DFT results

compound; space group; system; functional; volume [Å³/atom]
CoMnV₆; #65; -; r2SCAN; 12.2
Ga₆InAs₇; #160; ε_biax = -0.8% in the (0001) plane; PET-MAD-S 1.6 (machine-learned potential); 23.3